DFT results

formula	symmetry	case	method	E_v(rutile TiO2) − E_v at the G0W0 level [eV]	lowest carrier injection barrier from rutile-phase TiO2 in one-shot GW [eV]
GaInTe5(100)	I-4	against: TiO2	band alignment in G0W0 (on r2SCAN's bands)	-1.81	-1.81